First-principles data

Task: estimate the GGA-PBEsol result for a (010)-oriented surface of orthorhombic BaCuF4 [Cmc2_1, no. 36] (d_slab = 7.1 Å).
Answer: theoretical band gap 0.0 eV

Task: estimate the BLYP result for Sb substituting for Si in Mg2SiO4 [Fd-3m] (1 in 4) (remark: doubtful).
Answer: net spin moment of the cell 0.375 μB and largest spin moment on one atom 0.095 μB

Q: What does GGA-PBE give for a (100)-oriented surface of monoclinic aluminum niobate (d_slab = 5.8 Å) (remark: doubtful: it includes the strain energy of another functional's geometry)?
A: The surface energy is 0.6 J/m².

Q: What does PBE+D3 give for trigonal InGaBP3 [P3m1, no. 156] (remark: doubtful: the gap is so narrow that the bands may be inverted)?
A: The mean electron effective mass is 0.14 electron masses.